DFT results

Task: estimate the RPBE on r2SCAN geometries result for the recoil ejection of H from the surface of aminated monoclinic HfO$_{2}$(001) with 3.8 bridging NH$_{2}$ and 3.8 bridging OH per nm² (H bonded to 1 surface O atom and 1.39 Å lower than the highest atom, initial velocity along the outward normal, 1.06 nm² supercell, T = 0 K) (remark: not checked against measurements).
Answer: neutral H removal energy at frozen geometry 4.82 eV

Q: What does RPBE on r2SCAN geometries give for the recoil ejection of SiCl from the surface of (100) face of Si$_{0.5}$Ge$_{0.5}$ with a dimer reconstruction of 2×1 periodicity and one chemisorbed chlorine per dimer atom (kick along the outward surface normal applied to SiCl as a unit, 2 Si-Si and 1 Si-Ge surface bonds, Si 2.10 Å beneath the topmost atom, 1.22 nm² supercell, T = 0 K) (remark: not checked against measurements)?
A: The unrelaxed binding energy of SiCl (cost of removal as a neutral unit, all atoms fixed) is 5.09 eV.

Q: What does HSE06 on r2SCAN geometries give for the recoil ejection of AlF2 from the surface of reconstructed OH-terminated amorphous Al$_{2}$O$_{3}$ surface with 5.4 HF/nm² added (AlF$_{2}$ kicked as a whole normal to and out of the surface, 2 Al-O and 1 Al-F bonds to the surface, Al lying 1.29 Å below the top atom, 1.11 nm² lateral cell, 0 K) (remark: not checked against measurements; a learned potential made the glass)?
A: The unrelaxed binding energy of AlF$_{2}$ (cost of removal as a neutral unit, all atoms fixed) is 9.67 eV.

Task: estimate the PBEsol on r2SCAN geometries result for the recoil ejection of F from the surface of Si(110), with one H on each top Si atom, then modified (H replaced by F: 9.6 per nm²) (kick along the outward normal to the F atom, which has 1 F-Si bond to the surface and lies 0.05 Å below the highest atom, 1.25 nm² cell at 0 K) (remark: the same calculation in r2SCAN missed its lab check on differences between elements' cohesive energies).
Answer: neutral F removal energy at frozen geometry 6.00 eV